Simulation summary

formula, case, method, remark, ΔG‡ at 25 °C (maximum rise in G from the reactants or any prior minimum) [kJ mol⁻¹], base-10 logarithm of the per-bond Eyring rate in s⁻¹ at 25 °C and an etchant concentration of 1 mol L⁻¹
the aqueous cleavage of the Si-F bond of Si(OSiH3)(OH)2-F (a cluster model of fluorinated SiO2) by acid hydrolysis with H3O⁺, "3 further explicit waters, etchant at 1 mol/L, associative path", PBE0-D3(BJ)/SMD//B3LYP-D4, "this method missed its lab check; probably too high, as the hydronium must stay beside the bond", 100.9, -4.9